crystal; symmetry; case; theory; remark; result; experiment
MgSnO3; I4/mcm; -; LDA; -; cell volume per atom 12 A^3/atom; -
RuCuAl4; P4/mmm; -; r²SCAN; -; D(E) averaged from about 0.2 eV below to about 0.2 eV above EF 0.315 states/eV per atom; -
yttrium orthoscandate; P63/mmc; ε_[1-100] = +1.6%, uniaxial; PBEsol; doubtful; directionally averaged hole effective mass (harmonic mean) 1.363 m_0; -
LuCu5; F-43m; +2% biaxial strain in the (001) plane; LDA; -; D(E) averaged from about 0.2 eV below to about 0.2 eV above EF 0.523 states/eV per atom; -
PbRuO3; Pm-3m; -; PBE; doubtful; net magnetic moment μ 0.3 μB/atom; -
ordered Ta0.5Nb0.5P; Pmm2; ε_[010] = +1.6%, uniaxial; LDA; -; calculated band gap 0.0 eV; -
Li2H2OS; Pm; -; GW (G0W0@PBE); -; calculated smallest direct gap 5.896 eV; -
BiGa2N3; P3m1; -; r²SCAN; doubtful: the cell is unstable against strain in DFT; "elastic tensor component C11 59.19 GPa; elastic tensor component C12 287.8 GPa; elastic tensor component C13 54.37 GPa; elastic tensor component C33 182.0 GPa; elastic tensor component C44 -612.6 GPa"; -
NiPtGeSi; Pmn21; -; PBEsol; -; D(E) averaged from about 0.2 eV below to about 0.2 eV above EF 0.305 states/eV per atom; -
ordered Mg0.25Zn0.75O; P-4m2; ε_[110] = +3%, uniaxial; r2SCAN+rVV10; -; "energy difference ΔE with respect to the unstrained lattice 2.050 meV/atom; uniaxial stress (+ tensile, − compressive) 2.003 GPa"; -
Hf2CB; R-3m; lattice fixed to that of Hf2CN; r²SCAN; -; "D(E) averaged from about 0.2 eV below to about 0.2 eV above EF 0.356 states/eV per atom; average Fermi velocity 6.685 10⁵ m/s"; -
beta-TaNO; P21/c; -4.5% biaxial strain in (001), no Poisson relaxation; PBE; -; average electron effective mass 0.62 m_0; -
ordered CsTa0.5Nb0.5O3; Fm-3m; -; MACE-MPA-0 (machine-learned potential); -; heat of formation -2.4 eV atom⁻¹; -
In2GaAs3; P3m1; -; LDA; -; heat of formation -0.2 eV atom⁻¹; -
ordered Ga0.5In0.5As0.25Sb0.75; Pm; -; MACE-MPA-0 (machine-learned potential); -; incompressibility 45 GPa; -
PbSn3S8; Cmmm; -; SevenNet-0 (machine-learned potential); -; cell volume per atom 26 A^3/atom; -
TaMoW2; P2/m; -; SevenNet-0 (machine-learned potential); -; cell volume per atom 17 A^3/atom; -
Mg2AsCl; R3m; -; vdW-DF; without LO-TO splitting; highest-frequency Γ mode without LO–TO splitting 328 cm⁻¹; -
ordered Sn0.5Si0.5C; P3m1; -; PBEsol; -; cell volume per atom 13 A^3/atom; -
HgZn3SeSTe2; Cm; -; LDA; -; average electron effective mass 0.06 m_0; -
ordered Zr0.25Ti0.75O2; C222; biaxial ε∥ = +2.4%, (100) plane; GFN1-xTB (tight binding); doubtful; directionally averaged hole effective mass (harmonic mean) 2.257 m_0; -
TlGeBrI2; Cm; lattice fixed to that of CsGeBrI2; LDA (VWN); -; calculated band gap 0.7 eV; -
fluorite-type Al2Cu; -; at 20 gigapascals; PET-OMat-S (machine-learned potential); without LO-TO splitting; highest-frequency Γ mode without LO–TO splitting 358 cm⁻¹; -
ordered In0.6Ga0.4P0.2As0.8; R3m; -; TPSS; -; calculated band gap 0.0 eV; -
GaF3; R-3c; -; HSE06; -; calculated band gap 7.5 eV; band gap 9.6 eV (rhombohedral)
barium iron tantalate; P4/mmm; +4.5% shear, axes [001] and [110]; LDA+U; -; net magnetic moment μ 0.5 μB/atom; -
MgIr6Ga6; P6/mmm; on the lattice of MgCo6Ga6; LDA; -; D(E) averaged from about 0.4 eV below to about 0.4 eV above EF 0.591 states/eV per atom; -
Tl2ZnZrS4; C2/m; biaxial ε∥ = +1%, (001) plane; HSE06@PBE; -; calculated smallest direct gap 2.051 eV; -
Cr3Fe3Ga2C2; P-4m2; -; PBE; -; "D(E) averaged from about 0.2 eV below to about 0.2 eV above EF 0.810 states/eV per atom; spin polarisation in the vicinity of the Fermi level -27.90 %; largest atomic spin magnetic moment 1.365 μB"; -
SnNCl; P3m1; -3% [1-100] uniaxial strain, lateral dimensions fixed; PBE+D3(BJ); -; "energy difference ΔE with respect to the unstrained lattice 9.759 meV/atom; uniaxial stress (+ tensile, − compressive) -5.689 GPa"; -
AuGaS2; P-6m2; -; LDA; -; cell volume per atom 21 A^3/atom; -
ordered BeSe0.75S1.25; P1; -; PBE; -; directionally averaged hole effective mass (harmonic mean) 1.082 m_0; -